Relaxed structures from a DFT study of B on Sn's site in Zn2SnO4 (P4122)

They can include metastable forms and reference structures, such as a clean host or a free molecule. Learned potentials proposed many of the starting structures, and made any amorphous part.

A periodic cell (BO64Sn15Zn32, charge -1), relaxed in HSE06 with forces of up to 0.16 eV/Å left:
112
Lattice="6.133 6.133 -8.6148 6.133 -6.133 -8.6148 -6.133 6.133 -8.6148" pbc="T T T"
Zn 4.739 6.144 -23.683
O 4.566 3.182 -21.613
O 4.559 6.04 -21.579
Sn 3.072 4.659 -21.502
Zn 6.155 4.765 -21.538
O 7.739 3.213 -21.439
Zn 4.581 7.674 -20.467
O 6.239 4.585 -19.456
O 6.235 1.581 -19.351
Sn 7.594 3.086 -19.371
O 2.969 4.519 -19.445
O 9.083 1.591 -19.289
O 2.93 7.708 -19.288
Sn 1.491 3.068 -19.236
O 2.987 1.395 -19.057
Zn 4.633 4.583 -18.266
B 3.068 0.589 -17.888
O 7.68 0.109 -17.279
Zn 5.986 1.481 -17.283
O 7.764 2.953 -17.333
O 1.376 3.054 -17.279
O 1.563 6.244 -17.275
O 1.592 9.096 -17.333
O 10.763 0.114 -17.178
Sn 9.216 1.45 -17.228
O 4.74 3.042 -17.163
O 4.568 6.251 -17.176
Sn 3.062 7.591 -17.222
Zn 0.179 1.466 -17.139
Zn 7.636 4.563 -16.153
Zn 1.526 4.592 -16.145
O 6.023 1.534 -15.184
O 9.337 1.569 -15.163
Sn 4.582 3.033 -15.19
O 3.204 7.752 -15.167
Zn 4.581 0.09 -15.079
O -0.072 1.568 -15.093
Sn -1.445 3.071 -15.076
Zn -1.405 6.146 -15.06
Zn 4.759 6.129 -15.076
O -0.071 7.715 -15.114
Sn -1.429 9.21 -15.066
O -0.05 10.71 -15.056
O 3.205 -1.565 -14.974
O 9.331 -1.596 -14.961
O 6.015 -1.512 -15.046
O 3.244 1.561 -15.01
O 6.024 4.545 -15.026
O -0.107 4.588 -14.983
O 3.175 4.602 -14.982
Zn 7.626 1.514 -14.056
Zn 1.617 1.577 -14.019
Zn 1.564 7.698 -13.987
O 4.563 -2.919 -13.015
O -1.595 3.19 -13.014
O 4.549 3.235 -13.031
Zn 6.107 4.66 -12.993
O 4.572 6.077 -12.962
Sn 3.078 -1.423 -12.903
Zn 6.128 -1.379 -12.902
O 1.579 -0.063 -12.859
O 4.573 -0.08 -12.919
O 7.717 -0.099 -12.872
O 7.699 3.168 -12.85
Sn 3.074 4.705 -12.924
Zn 0.002 4.769 -12.918
O -1.605 6.064 -12.941
O 1.578 6.079 -12.858
O 1.575 3.235 -12.815
O 7.785 -3.004 -12.724
Zn 4.567 1.59 -11.885
Zn -1.548 7.668 -11.785
O 2.955 -1.577 -10.851
O -3.22 4.503 -10.901
O 6.225 -1.573 -10.835
Zn 1.395 0.018 -10.769
Zn 7.502 -0.007 -10.759
Sn 7.565 3.046 -10.786
Sn 1.452 3.083 -10.768
O 6.184 4.531 -10.819
O 0.079 4.572 -10.815
O 2.935 4.569 -10.847
Zn 1.406 6.149 -10.753
O 6.227 -4.548 -10.707
O 0.073 1.596 -10.715
O 2.931 1.603 -10.664
O 6.192 1.571 -10.721
Zn -1.558 4.489 -9.77
Zn 4.617 -1.554 -9.684
Zn 4.571 4.605 -9.67
O -4.282 6.229 -8.792
O -1.861 6.239 -8.826
O 1.571 0.088 -8.656
O 1.587 2.954 -8.7
O 4.56 0.087 -8.555
Zn 0.006 1.401 -8.609
Zn 6.125 1.4 -8.611
Sn 3.065 1.452 -8.604
O 4.524 -3.174 -8.502
O 4.548 2.944 -8.511
O -1.586 2.951 -8.524
Zn -4.527 4.618 -7.556
Zn 1.529 4.625 -7.53
O -0.065 1.602 -6.501
O 3.207 1.592 -6.544
Sn -1.437 3.093 -6.458
O 3.182 -1.585 -6.368
Zn 1.556 1.561 -5.365
Sn 3.051 -1.464 -4.326
O 1.552 -0.097 -4.278
Zn -1.536 1.572 -3.224
Zn 1.214 -0.004 -2.274

A periodic cell (BO64Sn15Zn32, net moment 1 μB), relaxed in HSE06 with forces of up to 0.16 eV/Å left:
112
Lattice="6.133 6.133 -8.6148 6.133 -6.133 -8.6148 -6.133 6.133 -8.6148" pbc="T T T"
Zn 4.716 6.132 -23.688
O 4.566 3.181 -21.612
O 4.552 6.038 -21.579
Sn 3.067 4.653 -21.5
Zn 6.136 4.748 -21.529
O 7.742 3.219 -21.448
Zn 4.574 7.672 -20.463
O 6.234 1.587 -19.357
Sn 7.602 3.091 -19.38
O 2.973 4.519 -19.439
O 6.236 4.582 -19.445
O 9.081 1.594 -19.295
O 2.928 7.703 -19.287
Sn 1.502 3.066 -19.229
O 2.998 1.373 -19.053
Zn 4.627 4.583 -18.264
B 3.073 0.579 -17.885
O 7.664 0.118 -17.281
Zn 5.985 1.481 -17.313
O 1.404 3.024 -17.264
O 7.748 2.959 -17.334
O 1.568 6.238 -17.271
O 1.596 9.091 -17.33
O 10.75 0.117 -17.18
Zn 0.143 1.471 -17.158
Sn 9.204 1.453 -17.232
O 4.574 6.244 -17.161
Zn -0.002 7.531 -17.222
Sn 3.066 7.585 -17.224
O 4.694 3.019 -17.145
Zn 1.52 4.59 -16.155
O 5.987 1.541 -15.174
O 9.319 1.576 -15.166
Sn 4.679 3.118 -15.188
O 3.213 7.752 -15.164
O 6.042 -1.529 -15.053
Zn 4.682 0.011 -15.14
O -0.097 1.565 -15.1
Sn -1.46 3.078 -15.078
Zn -1.397 6.148 -15.061
Zn 4.771 6.165 -15.063
O -0.066 7.716 -15.115
Sn -1.427 9.211 -15.064
O -0.051 10.713 -15.052
O 9.332 -1.593 -14.961
O 3.226 -1.549 -14.991
O -0.102 4.579 -14.985
O 3.193 4.576 -14.992
O 6.079 4.591 -15.018
O 3.178 1.545 -14.949
Zn 7.633 1.514 -14.037
Zn 1.563 7.698 -13.991
Zn 1.441 1.575 -13.914
O 4.541 3.196 -13.081
O 4.568 -2.903 -13.017
O 4.548 -0.041 -12.995
O -1.598 3.189 -13.015
Zn 6.123 4.684 -12.963
O 4.575 6.066 -12.963
Sn 3.073 -1.417 -12.918
Zn 6.125 -1.387 -12.89
O 1.563 -0.068 -12.855
O 7.706 -0.103 -12.872
Sn 3.075 4.694 -12.937
Zn -0.003 4.771 -12.919
O -1.599 6.062 -12.944
O 1.586 6.07 -12.869
O 1.572 3.227 -12.813
O 7.692 3.176 -12.847
O 7.782 -3.004 -12.714
Zn 4.578 1.579 -11.863
Zn -1.547 7.667 -11.799
O 2.96 -1.566 -10.866
O -3.214 4.504 -10.889
O 2.945 4.563 -10.866
O 6.225 -1.575 -10.83
Zn 1.394 0.017 -10.758
Zn 7.51 -0.01 -10.753
Sn 7.571 3.046 -10.78
Sn 1.457 3.086 -10.761
O 6.186 4.533 -10.82
O 0.084 4.577 -10.817
Zn 1.408 6.153 -10.764
O 6.227 -4.546 -10.699
O 0.077 1.598 -10.721
O 2.938 1.605 -10.672
O 6.196 1.569 -10.721
Zn -1.55 4.48 -9.769
Zn 4.615 -1.55 -9.681
Zn 4.572 4.604 -9.668
O -4.27 6.239 -8.762
O -1.855 6.244 -8.787
O 1.58 0.098 -8.664
O 1.594 2.956 -8.704
O 4.563 0.088 -8.555
Zn 0.012 1.402 -8.611
Sn 3.076 1.46 -8.608
O 4.519 -3.177 -8.504
O -1.58 2.944 -8.521
O 4.555 2.948 -8.511
Zn 1.555 -1.546 -7.556
Zn -4.534 4.603 -7.553
Zn 1.555 4.619 -7.544
O -0.052 1.606 -6.499
O 3.213 1.593 -6.547
Sn -1.426 3.085 -6.459
O 3.188 -1.576 -6.362
Zn 1.571 1.565 -5.362
Sn 3.054 -1.46 -4.315
O 1.562 -0.088 -4.265
Zn -1.534 1.576 -3.224
Zn 1.22 0.001 -2.264

A periodic cell (BO64Sn15Zn32, charge +3), relaxed in DD-RSH-CAM with forces of up to 0.31 eV/Å left:
112
Lattice="6.133 6.133 -8.6148 6.133 -6.133 -8.6148 -6.133 6.133 -8.6148" pbc="T T T"
Zn 4.683 6.101 -23.691
O 4.531 3.188 -21.632
O 4.534 6.027 -21.584
O 7.766 3.197 -21.464
Zn 6.113 4.722 -21.512
Zn 4.558 7.663 -20.449
O 2.953 4.529 -19.464
O 6.283 1.559 -19.363
Sn 7.627 3.053 -19.405
O 6.254 4.529 -19.447
O 9.116 1.582 -19.281
Sn 1.588 3.028 -19.332
O 2.898 7.734 -19.289
O 3.137 1.644 -19.007
Zn 4.624 4.617 -18.365
B 3.774 1.587 -17.741
O 7.714 2.899 -17.351
O 7.708 0.053 -17.287
O 4.373 0.381 -17.34
O 4.466 2.783 -17.29
O 1.582 6.219 -17.272
Sn 3.084 7.572 -17.253
O 1.573 9.022 -17.335
O 10.698 0.086 -17.185
Zn 6.214 1.379 -17.244
Sn 9.174 1.422 -17.228
O 4.561 6.214 -17.201
O 1.613 2.838 -17.064
O 2.381 1.713 -16.672
Zn 1.517 4.773 -15.976
Zn 1.536 10.185 -15.805
O 2.828 1.828 -15.375
O 5.918 1.55 -15.186
O -0.165 1.552 -15.17
O 9.274 1.579 -15.181
Sn 4.636 3.091 -15.209
O 3.183 7.758 -15.197
Zn 4.749 -0.053 -15.14
Sn -1.516 3.06 -15.055
O 6.016 4.517 -15.123
Zn -1.426 6.128 -15.076
Zn 4.749 6.135 -15.084
O -0.079 7.715 -15.116
Sn -1.488 9.163 -15.068
O 3.224 -1.576 -14.987
O -0.138 4.541 -14.999
O 3.221 4.585 -14.999
O -0.114 10.653 -15.003
Zn 7.617 1.515 -13.998
Zn 1.551 7.636 -13.968
Zn 1.314 1.543 -13.886
O 4.479 3.132 -13.148
O 4.587 -2.937 -13.031
O 4.558 -0.094 -13.031
O -1.635 3.185 -13.012
Zn 6.119 4.652 -13.001
O -1.608 6.03 -12.958
O 4.583 6.003 -12.966
Zn 6.128 -1.451 -12.901
Sn 9.187 -1.465 -12.919
Sn 3.086 -1.447 -12.915
O 1.573 -0.11 -12.888
O 7.67 -0.139 -12.867
Sn 3.073 4.647 -12.926
Zn -0.026 4.727 -12.9
O 1.589 6.003 -12.893
O 7.774 -3.012 -12.753
O 1.551 3.201 -12.818
O 7.678 3.196 -12.829
Zn 4.558 1.532 -11.872
Zn -1.437 7.671 -11.9
Zn 4.587 7.654 -11.87
O 2.96 -1.603 -10.883
O 2.922 4.519 -10.886
O -3.293 4.603 -10.858
Zn 1.402 -0.001 -10.776
Zn 7.497 -0.025 -10.758
Sn 7.539 3.044 -10.777
Sn 1.425 3.059 -10.764
O 6.205 4.548 -10.801
O 0.063 4.561 -10.8
Zn 1.423 6.104 -10.789
O 6.294 -1.691 -10.716
O 0.076 1.565 -10.736
O 2.92 1.587 -10.687
O 6.196 1.552 -10.733
O 6.401 -4.62 -10.574
Zn 4.588 -1.547 -9.679
Zn -1.603 4.631 -9.733
Zn 4.559 4.554 -9.682
O 1.584 0.076 -8.69
O 1.584 2.905 -8.725
Zn 5.963 -4.608 -8.622
O 4.554 0.077 -8.563
Zn 0.011 1.382 -8.636
Sn 3.067 1.436 -8.642
Zn 6.112 1.373 -8.621
O 4.503 -3.202 -8.5
O 4.532 2.916 -8.503
O -1.627 2.976 -8.531
Zn 1.557 -1.553 -7.584
Zn 1.558 4.539 -7.557
O 3.195 1.561 -6.579
O -0.089 1.561 -6.532
Sn -1.43 3.044 -6.482
O -0.101 4.552 -6.459
O 3.169 -1.603 -6.359
O 3.19 4.518 -6.348
Zn 1.555 1.532 -5.426
Sn 3.046 -1.47 -4.32
O 1.554 -0.109 -4.305
Zn 1.361 -0.056 -2.325

A periodic cell (BO64Sn15Zn32, charge +2, net moment 1 μB), relaxed in DD-RSH-CAM:
112
Lattice="6.133 6.133 -8.6148 6.133 -6.133 -8.6148 -6.133 6.133 -8.6148" pbc="T T T"
Zn 4.701 6.125 -23.688
O 4.527 3.182 -21.616
O 4.54 6.027 -21.58
O 7.757 3.191 -21.461
Zn 6.105 4.713 -21.495
Zn 4.561 7.668 -20.453
O 2.948 4.537 -19.467
O 6.284 1.552 -19.368
Sn 7.625 3.045 -19.404
O 6.242 4.516 -19.425
O 9.118 1.579 -19.286
Sn 1.527 3.071 -19.292
O 2.901 7.75 -19.295
O 3.065 1.582 -18.948
Zn 4.595 4.574 -18.344
B 3.678 1.513 -17.639
O 4.454 0.323 -17.359
O 7.718 2.895 -17.351
O 7.743 0.055 -17.292
Zn 6.214 1.37 -17.257
O 4.428 2.741 -17.255
O 1.34 3.081 -17.276
O 1.566 6.243 -17.294
Sn 3.076 7.568 -17.262
O 1.578 9.04 -17.334
O 10.757 0.126 -17.18
Sn 9.21 1.432 -17.232
O 4.553 6.203 -17.2
O 2.508 1.413 -16.593
Zn 7.686 4.575 -16.195
Zn 1.482 4.671 -16.1
Zn 1.525 10.202 -15.809
O 2.98 1.562 -15.323
Zn 4.725 -0.042 -15.163
O 5.956 1.548 -15.184
O 9.292 1.586 -15.179
Sn 4.632 3.057 -15.204
O 3.187 7.741 -15.205
O -0.148 1.578 -15.131
Sn -1.508 3.076 -15.055
O 6.002 4.507 -15.13
Zn -1.419 6.142 -15.069
Zn 4.74 6.121 -15.097
O -0.08 7.731 -15.115
Sn -1.49 9.172 -15.057
O 9.324 -1.61 -14.958
O 3.181 4.507 -15.02
O -0.146 4.564 -14.978
O -0.119 10.662 -14.993
Zn 7.629 1.525 -14.008
Zn 1.554 7.627 -13.973
Zn 1.357 1.524 -13.894
O 4.493 3.13 -13.142
O 4.569 -2.948 -13.038
O 4.54 -0.086 -13.041
O -1.639 3.197 -13.007
Zn 6.122 4.675 -12.991
O 4.571 5.996 -12.997
Sn 3.085 -1.456 -12.917
Sn 9.185 -1.462 -12.91
Zn 6.12 -1.427 -12.91
O 1.566 -0.125 -12.872
O 7.683 -0.118 -12.879
Sn 3.07 4.634 -12.949
Zn -0.024 4.741 -12.902
O -1.614 6.045 -12.942
O 1.595 6 -12.891
O 1.566 3.183 -12.82
O 7.679 3.209 -12.827
O 7.778 -2.998 -12.74
Zn 4.56 1.533 -11.876
Zn -1.488 7.669 -11.835
O 2.949 -1.604 -10.882
O 2.941 4.513 -10.897
O -3.274 4.606 -10.857
O 6.235 -1.614 -10.825
Zn 1.398 -0.012 -10.767
Zn 7.483 0.005 -10.777
Sn 1.438 3.058 -10.767
Sn 7.548 3.072 -10.771
O 0.081 4.558 -10.808
O 6.231 4.588 -10.795
Zn 1.446 6.104 -10.791
O 6.337 -4.606 -10.651
O 0.081 1.566 -10.733
O 2.923 1.585 -10.681
O 6.193 1.59 -10.736
Zn 4.599 -1.533 -9.695
Zn -1.583 4.638 -9.725
Zn 4.583 4.591 -9.678
O 1.585 0.08 -8.684
O 1.589 2.912 -8.725
Zn 6.06 -4.517 -8.599
O 4.555 0.089 -8.562
Zn 0.007 1.379 -8.636
Sn 3.069 1.443 -8.635
Zn 6.112 1.389 -8.621
O 4.488 -3.172 -8.495
O 4.531 2.935 -8.497
O -1.619 2.96 -8.53
Zn 1.559 4.552 -7.552
O 3.194 1.571 -6.573
O -0.088 1.56 -6.533
Sn -1.433 3.041 -6.478
O -0.106 4.554 -6.458
O 3.165 -1.593 -6.353
O -2.921 4.535 -6.373
Zn 1.55 1.553 -5.406
Sn 3.043 -1.457 -4.316
O 1.556 -0.097 -4.303
Zn -1.503 1.511 -3.24
Zn 1.411 0.012 -2.309

A periodic cell (BO64Sn15Zn32, charge +1), relaxed in DD-RSH-CAM:
112
Lattice="6.133 6.133 -8.6148 6.133 -6.133 -8.6148 -6.133 6.133 -8.6148" pbc="T T T"
Zn 4.739 6.126 -23.68
O 4.561 3.189 -21.636
O 4.561 6.031 -21.608
Zn 6.137 4.721 -21.52
O 7.725 3.203 -21.381
Zn 4.581 7.673 -20.479
O 2.983 4.586 -19.554
O 6.213 4.551 -19.38
O 6.203 1.588 -19.259
O 9.078 1.587 -19.264
Sn 1.643 3.063 -19.274
Sn 7.585 3.072 -19.332
O 2.929 7.736 -19.288
O 2.995 1.385 -19.099
Zn 4.554 4.772 -18.357
B 3.07 0.594 -17.921
O 1.605 9.131 -17.362
O 7.709 0.065 -17.275
Zn 6.056 1.201 -17.268
O 7.735 2.909 -17.313
O 1.582 6.31 -17.273
O 10.716 0.066 -17.184
Zn 0.078 1.238 -17.19
Sn 9.209 1.435 -17.227
O 2.314 3.298 -17.25
O 3.759 3.286 -17.175
O 4.546 6.312 -17.163
Sn 3.062 7.66 -17.22
Zn 7.634 4.558 -16.168
Zn 1.585 4.795 -16.038
O 5.911 1.604 -15.325
O -0.043 1.571 -15.197
O 9.338 1.568 -15.188
O 3.202 7.782 -15.162
Sn 4.45 3.044 -15.116
Sn -1.433 3.055 -15.107
O 5.911 4.477 -15.145
Zn -1.396 6.136 -15.08
Zn 4.723 6.155 -15.057
O -0.07 7.71 -15.115
Sn -1.422 9.194 -15.076
O -0.062 10.699 -15.06
O 5.995 -1.505 -15.035
Zn 4.554 0.075 -14.984
O -0.087 4.557 -15.039
O 3.2 -1.572 -14.92
O 3.214 1.538 -14.938
O 3.168 4.661 -14.869
Zn 7.601 1.524 -14.093
Zn 1.566 1.549 -13.962
Zn 1.561 7.703 -13.971
O -1.584 3.179 -13.064
O 4.573 -2.914 -12.983
Sn 9.194 -1.453 -12.962
O 4.541 3.238 -13.02
Zn 6.107 4.638 -13.029
O -1.588 6.02 -12.975
Sn 3.065 -1.445 -12.858
Zn 6.132 -1.422 -12.856
O 4.577 -0.122 -12.871
O 7.686 -0.109 -12.92
O 7.687 3.173 -12.88
Zn 0.017 4.724 -12.929
O 4.601 6.074 -12.91
O 1.559 -0.109 -12.818
O 1.586 3.241 -12.789
Sn 3.088 4.728 -12.847
O 1.576 6.073 -12.83
O 7.799 -3.006 -12.725
Zn -1.493 7.641 -11.851
Zn 4.558 1.573 -11.85
O -3.219 4.503 -10.946
O 2.943 -1.609 -10.822
Zn 7.538 0.01 -10.77
Sn 1.443 3.065 -10.757
Sn 7.569 3.056 -10.808
O 2.925 4.546 -10.824
O 6.206 4.539 -10.827
O 0.093 4.562 -10.81
Zn 1.415 6.134 -10.763
O 6.342 -1.642 -10.697
Zn 1.38 0.008 -10.741
O 0.069 1.591 -10.709
O 6.22 1.576 -10.733
O 6.34 -4.495 -10.564
O 2.918 1.6 -10.649
Zn -1.564 4.474 -9.795
Zn 4.622 -1.562 -9.665
Zn 4.58 4.546 -9.677
O -1.862 6.269 -8.86
O -4.266 6.265 -8.801
O 1.585 2.921 -8.704
O 1.564 0.091 -8.643
O 4.561 0.088 -8.562
Zn 0.009 1.426 -8.587
Sn 3.064 1.433 -8.604
Zn 6.119 1.42 -8.63
O 4.574 -3.232 -8.518
O 4.549 2.909 -8.505
O -1.598 2.983 -8.492
Zn -4.517 4.599 -7.532
Zn 1.523 4.564 -7.525
O 3.219 1.589 -6.559
O -0.091 1.608 -6.485
O 3.195 -1.618 -6.389
Sn -1.442 3.102 -6.435
O 3.206 4.511 -6.372
Zn 1.565 1.546 -5.394
Sn 3.061 -1.487 -4.36
O 1.55 -0.134 -4.322
Zn -1.516 1.582 -3.185
Zn 1.258 -0.018 -2.323

A periodic cell (BO64Sn15Zn32, charge -1), relaxed in DD-RSH-CAM with forces of up to 0.23 eV/Å left:
112
Lattice="6.133 6.133 -8.6148 6.133 -6.133 -8.6148 -6.133 6.133 -8.6148" pbc="T T T"
Zn 4.733 6.145 -23.686
O 4.556 3.178 -21.626
O 4.55 6.019 -21.578
Sn 3.072 4.644 -21.504
Zn 6.149 4.747 -21.533
O 7.744 3.209 -21.425
Zn 4.585 7.667 -20.469
O 2.971 4.509 -19.458
O 6.254 4.577 -19.45
Sn 7.606 3.085 -19.368
O 6.244 1.59 -19.347
O 9.082 1.599 -19.282
O 2.928 7.717 -19.279
Sn 1.494 3.071 -19.247
O 2.98 1.39 -19.058
Zn 4.634 4.592 -18.259
B 3.063 0.587 -17.897
O 7.689 0.131 -17.282
Zn 5.986 1.505 -17.28
O 7.77 2.953 -17.344
O 1.358 3.07 -17.305
O 1.571 6.266 -17.278
O 1.601 9.095 -17.349
O 10.75 0.132 -17.179
Sn 9.214 1.463 -17.23
O 4.56 6.274 -17.172
Sn 3.064 7.604 -17.225
Zn 0.171 1.486 -17.145
O 4.756 3.064 -17.134
Zn 1.522 4.598 -16.153
Zn 7.627 4.566 -16.153
O 6.01 1.544 -15.178
O 9.338 1.577 -15.174
Sn 4.579 3.042 -15.173
O 3.203 7.766 -15.18
O 6.002 -1.519 -15.052
Zn 4.574 0.096 -15.059
O -0.082 1.574 -15.098
Sn -1.448 3.069 -15.08
Zn -1.413 6.144 -15.064
Zn 4.746 6.129 -15.073
O -0.087 7.721 -15.115
Sn -1.439 9.209 -15.066
O -0.068 10.702 -15.054
O 3.202 -1.569 -14.965
O 9.331 -1.605 -14.952
O 3.257 1.574 -14.978
O 6.013 4.543 -15.01
O -0.12 4.581 -14.987
O 3.173 4.597 -14.972
Zn 7.628 1.511 -14.049
Zn 1.611 1.571 -14.009
Zn 1.558 7.691 -13.986
O 4.552 -2.914 -13.031
O -1.604 3.187 -13.031
O 4.551 3.242 -13.031
Zn 6.106 4.656 -12.982
O 4.56 6.063 -12.96
Sn 3.074 -1.438 -12.9
Zn 6.129 -1.387 -12.907
O 1.581 -0.089 -12.856
O 4.565 -0.104 -12.915
O 7.728 -0.119 -12.875
Zn 0.006 4.749 -12.923
Sn 3.081 4.693 -12.93
O -1.609 6.035 -12.945
O 1.586 6.057 -12.86
O 1.588 3.237 -12.796
O 7.705 3.17 -12.837
O 7.792 -3.005 -12.716
Zn 4.573 1.582 -11.889
Zn -1.541 7.651 -11.793
O 2.956 -1.584 -10.859
O -3.211 4.492 -10.91
O 2.932 4.561 -10.862
O 6.236 -1.575 -10.847
Zn 1.405 0.019 -10.765
Zn 7.513 -0.006 -10.763
Sn 1.461 3.078 -10.763
Sn 7.575 3.051 -10.79
O 6.202 4.529 -10.811
O 0.098 4.564 -10.817
Zn 1.414 6.151 -10.753
O 6.24 -4.539 -10.714
O 0.087 1.602 -10.715
O 2.934 1.609 -10.656
O 6.211 1.58 -10.724
Zn -1.55 4.492 -9.77
Zn 4.625 -1.551 -9.68
Zn 4.574 4.61 -9.67
O -4.28 6.232 -8.803
O -1.869 6.248 -8.836
O 1.578 0.105 -8.652
O 1.595 2.953 -8.711
O 4.552 0.107 -8.559
Zn 0.007 1.414 -8.608
Zn 6.125 1.411 -8.614
Sn 3.064 1.463 -8.607
O 4.514 -3.178 -8.49
O 4.538 2.943 -8.498
O -1.595 2.951 -8.509
Zn -4.532 4.612 -7.557
Zn 1.524 4.633 -7.537
O 3.205 1.597 -6.556
O -0.083 1.608 -6.5
Sn -1.443 3.094 -6.46
O 3.184 -1.595 -6.356
Zn 1.548 1.551 -5.363
Sn 3.048 -1.48 -4.322
O 1.563 -0.116 -4.276
Zn -1.535 1.569 -3.23
Zn 1.231 0 -2.274

A periodic cell (BO64Sn15Zn32, net moment 1 μB), relaxed in DD-RSH-CAM with forces of up to 0.11 eV/Å left:
112
Lattice="6.133 6.133 -8.6148 6.133 -6.133 -8.6148 -6.133 6.133 -8.6148" pbc="T T T"
Zn 4.708 6.132 -23.691
O 4.558 3.183 -21.625
O 4.549 6.022 -21.578
Sn 3.071 4.648 -21.503
Zn 6.135 4.732 -21.526
O 7.75 3.217 -21.437
Zn 4.576 7.665 -20.462
O 2.97 4.504 -19.452
O 6.246 1.594 -19.355
Sn 7.607 3.089 -19.38
O 6.252 4.574 -19.444
O 9.078 1.602 -19.285
O 2.93 7.712 -19.278
Sn 1.494 3.071 -19.24
O 2.991 1.369 -19.052
Zn 4.63 4.59 -18.264
B 3.069 0.582 -17.89
O 4.27 0.127 -17.405
O 7.672 0.132 -17.282
Zn 5.988 1.505 -17.312
O 1.382 3.043 -17.286
O 7.759 2.957 -17.348
O 1.574 6.257 -17.273
O 1.606 9.09 -17.341
O 10.739 0.13 -17.181
Zn 0.132 1.492 -17.167
Sn 9.201 1.459 -17.23
O 4.568 6.264 -17.164
Zn 0 7.542 -17.223
Sn 3.067 7.593 -17.225
O 4.712 3.039 -17.124
Zn 1.514 4.597 -16.157
O 5.97 1.544 -15.167
O 9.318 1.585 -15.177
Sn 4.69 3.131 -15.178
O 3.211 7.76 -15.175
O 6.025 -1.539 -15.054
Zn 4.683 0.006 -15.123
O -0.11 1.571 -15.103
Sn -1.469 3.077 -15.078
Zn -1.406 6.147 -15.063
Zn 4.757 6.162 -15.063
O -0.084 7.722 -15.116
Sn -1.436 9.21 -15.065
O -0.066 10.705 -15.052
O 3.221 -1.556 -14.977
O 9.335 -1.601 -14.952
O -0.119 4.57 -14.987
O 3.192 4.565 -14.978
O 6.069 4.592 -15.009
O 3.196 1.575 -14.925
Zn 7.634 1.512 -14.033
Zn 1.556 7.69 -13.991
Zn 1.42 1.567 -13.898
O 4.527 3.198 -13.085
O 4.558 -2.905 -13.031
O 4.543 -0.062 -12.987
O -1.609 3.186 -13.028
Zn 6.121 4.682 -12.961
O 4.566 6.051 -12.963
Sn 3.073 -1.43 -12.915
Zn 6.123 -1.394 -12.889
O 1.57 -0.088 -12.856
O 7.714 -0.12 -12.875
Sn 3.073 4.692 -12.933
Zn -0.002 4.756 -12.921
O -1.602 6.04 -12.945
O 1.587 6.052 -12.871
O 1.581 3.225 -12.804
O 7.703 3.178 -12.833
O 7.793 -3.004 -12.71
Zn 4.584 1.57 -11.859
Zn -1.537 7.656 -11.804
O 2.958 -1.578 -10.875
O -3.206 4.491 -10.9
O 2.942 4.553 -10.875
O 6.237 -1.573 -10.837
Zn 1.404 0.015 -10.758
Zn 7.522 -0.006 -10.755
Sn 7.581 3.047 -10.779
Sn 1.465 3.084 -10.76
O 6.206 4.53 -10.821
O 0.102 4.568 -10.816
Zn 1.416 6.153 -10.764
O 6.241 -4.542 -10.708
O 0.094 1.604 -10.724
O 2.938 1.614 -10.661
O 6.216 1.579 -10.723
Zn -1.543 4.488 -9.767
Zn 4.62 -1.546 -9.681
Zn 4.58 4.608 -9.672
O -4.267 6.245 -8.772
O 1.586 0.114 -8.666
O 1.603 2.953 -8.715
O 4.559 0.105 -8.558
Zn 0.011 1.412 -8.61
Sn 3.076 1.465 -8.61
O 4.508 -3.179 -8.492
O -1.589 2.945 -8.51
O 4.546 2.946 -8.5
Zn 1.546 -1.541 -7.557
Zn -4.537 4.603 -7.554
Zn 1.549 4.623 -7.545
O 3.214 1.602 -6.56
O -0.071 1.612 -6.496
Sn -1.438 3.085 -6.461
O 3.188 -1.586 -6.353
Zn 1.566 1.555 -5.364
Sn 3.055 -1.469 -4.316
O 1.569 -0.106 -4.265
Zn -1.535 1.568 -3.226
Zn 1.245 0.004 -2.263
